Computed values

AgBa$_4$Ge$_4$Zn$_3$ in I$\bar{4}$2m was studied in optB88-vdW, where its lowest optical phonon at the zone centre (negative if imaginary) equals 56.14 cm⁻¹. CdCsP in P6$_3$/mmc was studied in GAM, where its lowest optical phonon at the zone centre (negative if imaginary) equals 20.90 cm⁻¹. L10 CoPt in P4/mmm (-1.2% uniaxial strain parallel to [110]) was studied in r²SCAN, where its lowest optical phonon at the zone centre (negative if imaginary) equals 150.3 cm⁻¹. Within CHGNet 0.3.0 (machine-learned potential), Rb2CsKAg4S4 in C2/m is found to have a lowest optical phonon at the zone centre (negative if imaginary) of 29.93 cm⁻¹. Within PET-OMat-S (machine-learned potential), Pb2Sn2Se2STe in Cm (+3% biaxial strain in the (001) plane, other dimensions held) is found to have a lowest optical phonon at the zone centre (negative if imaginary) of 23.81 cm⁻¹. Within PET-MAD-S 1.6 (machine-learned potential), MgSSe$_2$Zn$_2$ in Immm is found to have a lowest optical phonon at the zone centre (negative if imaginary) of 46.58 cm⁻¹. Within GGA-PBEsol, Mg$_2$SSe in R$\bar{3}$m (+0.5% equibiaxial strain in (0001)) is found to have a lowest optical phonon at the zone centre (negative if imaginary) of 134.0 cm⁻¹, a mean lattice thermal conductivity at 300 K of 5.203 W/(m K), a lattice thermal conductivity across the c axis at 300 K of 5.088 W/(m K), a lattice thermal conductivity along the c axis at 300 K of 5.432 W/(m K) and a mean lattice thermal conductivity at 300 K with a single isotope of each element of 5.346 W/(m K). Al$_4$InSb$_5$ in Imm2 (-1.5% equibiaxial strain in (001)) was studied in GGA-PBEsol, where its lowest optical phonon at the zone centre (negative if imaginary) equals 38.66 cm⁻¹. Al$_2$As$_3$In$_2$P in P3m1 (-1.2% equibiaxial strain in (10$\bar{1}$0)) was studied in PET-MAD-S 1.6 (machine-learned potential), where its lowest optical phonon at the zone centre (negative if imaginary) equals 41.82 cm⁻¹. Within HSE, Cd4ZnTe5 in R3m is found to have a lowest optical phonon at the zone centre (negative if imaginary) of 22.85 cm⁻¹. Ru4PdSi5 in P4/mmm was studied in GGA-PBEsol, where its lowest optical phonon at the zone centre (negative if imaginary) equals 58.04 cm⁻¹. Within GGA-PBEsol, RbAgAlF6 in C2 is found to have a lowest optical phonon at the zone centre (negative if imaginary) of 28.34 cm⁻¹. CsCdYF6 in P312 was studied in r²SCAN, where its lowest optical phonon at the zone centre (negative if imaginary) equals 55.67 cm⁻¹, its mean electronic relative permittivity equals 1.983, its long-wavelength refractive index (mean over directions) equals 1.408 and its birefringence (extraordinary less ordinary index) equals -0.043. Ba$_4$GeP in P4/mmm (under +5.4% shear between [110] and [001]) was studied in GGA-PBEsol, where its lowest optical phonon at the zone centre (negative if imaginary) equals 32.08 cm⁻¹. Within vdW-DF-cx, B2 AlCo (under +1.2% shear between [110] and [001]) is found to have a lowest optical phonon at the zone centre (negative if imaginary) of 330.1 cm⁻¹. Within GGA-PBEsol, Na$_2$Sc$_2$SeTe$_3$ in C2 is found to have a lowest optical phonon at the zone centre (negative if imaginary) of 37.76 cm⁻¹, a mean electronic relative permittivity of 6.139 and a long-wavelength refractive index (mean over directions) of 2.478. Within MACE-MPA-0 (machine-learned potential), CoSi in Pnma ((001) biaxial strain, ε$_∥$ = +2.4%, ε$_⊥$ = 0) is found to have a lowest optical phonon at the zone centre (negative if imaginary) of 148.3 cm⁻¹. Within PET-OMAD-S (machine-learned potential), In$_2$Si in C2/m is found to have a lowest optical phonon at the zone centre (negative if imaginary) of 24.89 cm⁻¹. Within PET-MAD-S 1.6 (machine-learned potential), Ag$_3$Al$_2$GaLi$_3$Sc$_3$ in Imm2 (-0.5% equibiaxial strain in (001)) is found to have a lowest optical phonon at the zone centre (negative if imaginary) of 61.05 cm⁻¹. CuNbNi$_6$ in Cmmm (-1% equibiaxial strain in (001)) was studied in r²SCAN, where its lowest optical phonon at the zone centre (negative if imaginary) equals 95.82 cm⁻¹. S$_2$Zr in Pca2$_1$ was studied in MACE-MPA-0 (machine-learned potential), where its lowest optical phonon at the zone centre (negative if imaginary) equals 69.59 cm⁻¹. AgLaPb in P6$_3$mc was studied in PET-OMAD-S (machine-learned potential), where its lowest optical phonon at the zone centre (negative if imaginary) equals 65.06 cm⁻¹. Within rigid-ion Morse (force field), O$_6$Sr$_2$TiZr in C2/m is found to have a lowest optical phonon at the zone centre (negative if imaginary) of 20.36 cm⁻¹. MgSc2In in P4/mmm was studied in GGA-PBEsol, where its lowest optical phonon at the zone centre (negative if imaginary) equals 136.6 cm⁻¹, its resistivity from phonons at 300 K (in the basal plane) equals 24.58 μΩ cm, its resistivity from phonons at 300 K (along c) equals 33.26 μΩ cm, its electron-phonon coupling constant λ equals 0.180 and its electrons' mean free path at 300 K equals 6.934 nm.